Simulation summary

Calculations on a neutral N vacancy (site 3 of 8) in GaAl4B3N8 [Cm] (32-atom cell) with SOGGA11 yield a net spin magnetisation per cell of 0.999 μ_B and a largest single-site spin moment (m_max) of 0.102 μ_B.